First-principles data

Crystal	System	Theory	Remark	Minimum energy thermochemically required for the reaction at 0 K [eV]
gas-phase dissociative ionization e⁻ + MnCp(CO)(PH3) → MnCp(CO)⁺ + PH3 + 2 e⁻	-	B2GP-PLYP-D3(BJ)//ωB97X-D3(BJ)	not checked against measurements; a ground state's spin is unsure; spin-contaminated	6.64
gas-phase dissociative ionization e⁻ + Hf(NMe2)3(OSiH3) → Hf(NMe2)3⁺ + SiH3O + 2 e⁻	-	r²SCAN-D4//ωB97X-D3(BJ)	not checked against measurements	11.21
the gas-phase dissociative ionization e⁻ + ScCl2(NHtBu) → ScCl(NHtBu)⁺ + Cl + 2 e⁻	-	PBE0-D3(BJ)//ωB97X-D3(BJ)	not checked against measurements	11.03
LaCl$_{3}$⁻ formation through loss of neutral CO in DEA to gaseous LaCl$_{3}$(CO)	-	ωB97M-V//ωB97X-D3(BJ)	not checked against measurements	-0.89
gas-phase dissociative ionization e⁻ + MnEt(CO)5 → MnEt(CO)4⁺ + CO + 2 e⁻	-	B2GP-PLYP-D3(BJ)//ωB97X-D3(BJ)	not checked against measurements; the double hybrid and the other functionals disagree	9.86
gas-phase dissociative electron attachment e⁻ + Sc(NH2)(OiPr)2 → Sc(OiPr)2 + NH2⁻	-	ωB97M-V//ωB97X-D3(BJ)	not checked against measurements	3.58
gas-phase dissociative ionization e⁻ + SiF(NMe2)3 → SiF(NMe2)2 + NMe2⁺ (rearranged) + 2 e⁻	-	PBE0-D3(BJ)//ωB97X-D3(BJ)	not checked against measurements	10.00
gas-phase dissociative electron attachment e⁻ + MnCp(CO)(SMe2) → MnCp(SMe2)⁻ (as loosely held pieces) + CO	-	B2GP-PLYP-D3(BJ)//ωB97X-D3(BJ)	not checked against measurements; spin-contaminated	0.15
electron-impact ionization of the gaseous pyridine adduct of SbCl$_{3}$ yielding the pyridine cation, neutral SbCl$_{3}$ and 2 electrons	py: pyridine	r²SCAN-D4//ωB97X-D3(BJ)	not checked against measurements	9.35
gas-phase dissociative ionization e⁻ + NbF4(OtBu) → NbF4⁺ + OtBu + 2 e⁻	-	PBE0-D3(BJ)//ωB97X-D3(BJ)	not checked against measurements	12.16
the gas-phase dissociative electron attachment e⁻ + TiF4(PH3) → TiF4⁻ + PH3	-	CCSD(T)//ωB97X-D3(BJ)	not checked against measurements; some of this molecule's thresholds have a large triples correction	-1.42
the gas-phase dissociative ionization e⁻ + CuCp(OH2) → Cu(OH2) + Cp⁺ + 2 e⁻	-	CCSD(T)//ωB97X-D3(BJ)	not checked against measurements	11.78
gas-phase dissociative ionization e⁻ + HfCpBr2 → HfCpBr⁺ + Br + 2 e⁻	-	CCSD(T)//ωB97X-D3(BJ)	not checked against measurements	11.08
gas-phase dissociative ionization e⁻ + SiBr(NMe2) → SiBr + NMe2⁺ (rearranged) + 2 e⁻	-	B2GP-PLYP-D3(BJ)//ωB97X-D3(BJ)	not checked against measurements	9.74
the gas-phase ion-pair formation e⁻ + Ge(hmds)(OH) → Ge(OH)⁺ + hmds⁻ + e⁻	hmds: bis(trimethylsilyl)amido	B2GP-PLYP-D3(BJ)//ωB97X-D3(BJ)	not checked against measurements	8.27
gas-phase dissociative ionization e⁻ + Zr(MeCp)Me → Zr(MeCp) + CH3⁺ + 2 e⁻	-	CCSD(T)//ωB97X-D3(BJ)	not checked against measurements; a ground state's spin is unsure	12.98
reaction TaCl$_{5}$(NH$_{3}$)(g) + e⁻ → TaCl$_{5}$⁺(g) + NH$_{3}$(g) + 2e⁻	-	CCSD(T)//ωB97X-D3(BJ)	not checked against measurements	11.54
the gas-phase dissociative electron attachment e⁻ + Co(vtms)(CO)(NO) → Co(CO)(NO)⁻ + SiMe3(vinyl)	vtms: vinyltrimethylsilane	B2GP-PLYP-D3(BJ)//ωB97X-D3(BJ)	not checked against measurements	0.17
gas-phase dissociative electron attachment e⁻ + Hf(NMe2)3(NSi2H6) → Hf(NMe2)2(NSi2H6)⁻ + NMe2	-	ωB97M-V//ωB97X-D3(BJ)	not checked against measurements	3.60
gas-phase dissociative electron attachment e⁻ + Y(NH2)(NMe2)2 → Y(NH2)(NMe2)⁻ + NMe2	-	r²SCAN-D4//ωB97X-D3(BJ)	not checked against measurements	2.76
the gas-phase dissociative ionization e⁻ + Ti(SMe)4 → Ti(SMe)3 + SMe⁺ (rearranged) + 2 e⁻	-	r²SCAN-D4//ωB97X-D3(BJ)	not checked against measurements	11.13
gas-phase dissociative ionization e⁻ + InMe2(NEtMe) → InMe2 + NEtMe⁺ (rearranged) + 2 e⁻	-	CCSD(T)//ωB97X-D3(BJ)	not checked against measurements	8.02
gas-phase dissociative ionization e⁻ + NbCl4(NEtMe) → NbCl3(NEtMe) + Cl⁺ + 2 e⁻	-	B2GP-PLYP-D3(BJ)//ωB97X-D3(BJ)	not checked against measurements	16.07
the gas-phase dissociative ionization e⁻ + Co(EtCp)(OH) → Co(OH)⁺ + EtCp + 2 e⁻	-	r²SCAN-D4//ωB97X-D3(BJ)	not checked against measurements	11.50